DFT results

In experiments on ZnV2O6 (C2), the density is 4350 kg/m³. r2SCAN+U predicts that columbite-type ZnV2O6 has a density of 4.84 g/cc and a decomposition energy (negative if stable) of 9 meV atom⁻¹.
r2SCAN+rVV10 predicts that orthorhombic lanthanum aluminum silicide (La3AlSi2) (Pnma) has a cell volume per atom of 26.8 A^3/atom.
Boltzmann equation in r2SCAN+rVV10, with Zn's mass set to 112.4 predicts that rhombohedral magnesium zinc selenide (Mg4ZnSe5) (R3m) (temperature: 300, grain: 20, mass of: Zn, mass: 112.4) has a mean LTC at 300 K and 20 nm grain size from BTE calculations with the r2SCAN meta-GGA after changing one element's atomic mass of 2.94 W/mK.
B3LYP gives tetragonal InPS4 (I-4) a ΔE_f of -0.45 eV atom⁻¹.